Calculated properties

| compound | system | method | remark | adsorption energy of the intact molecule, negative when bound [eV] |
|---|---|---|---|---|
| a-SiO2 (4.1 OH/nm²) | (1-ethyl-1,4-cyclohexadiene)(ethylbenzene)ruthenium adsorbed on a full inhibitor layer of (dimethylamino)trimethylsilane (bound by SiMe3(NMe2) + H* → SiC3H9* + C2H7N; 2.8 per nm²), 1.45 nm² cell | rev-vdW-DF2//r2SCAN+rVV10 | not checked against measurements; crowded by its periodic images; one patch of a glass that a learned potential made; the slab has a lower form | -0.60 |